Calculated properties

clean Co(0001) surface, surface Co atom (bonded to 9 Co, and to 2 O of the adsorbate; 0.3 Å above the adsorbate-free surface's top heavy atom) beside the adsorbed product of the step O2 → O* + O* (O2 dissociates at its O-O bond), areal coverage of 1.19 per square nanometer
functional: RPBE ΔSCF on r2SCAN+rVV10 geometries
remark: the product may have lower forms; about the mean of a spin-split line
core-level Co 2p3/2 binding-energy shift (relative to the substrate's own line): 0.01 eV